DFT results

We ran DFT (r2SCAN) on a S_Si-B_Si pair in silicon-I (charge +1) (remark: such values missed their lab check; one k-point can split like atoms by about 0.3 eV; the frozen core may make Si's shifts 10 to 20% too large) and found that its initial-state Si 2p core-level binding-energy shift relative to the perfect crystal, averaged over 3 atoms 2.7 Å from the defect center is 0.21 eV, its initial-state Si 2p core-level binding-energy shift relative to the perfect crystal, averaged over 3 atoms 3.1 Å from the defect center is 1.21 eV, its initial-state Si 2p core-level binding-energy shift relative to the perfect crystal, averaged over 2 atoms 3.9 Å from the defect center is 0.25 eV, its initial-state Si 2p core-level binding-energy shift relative to the perfect crystal, averaged over 5 atoms 4.0 Å from the defect center is 0.38 eV, its initial-state Si 2p core-level binding-energy shift relative to the perfect crystal, averaged over 3 atoms 4.7 Å from the defect center is 0.19 eV and its initial-state Si 2p core-level binding-energy shift relative to the perfect crystal, averaged over 3 atoms 5.1 Å from the defect center is 0.32 eV.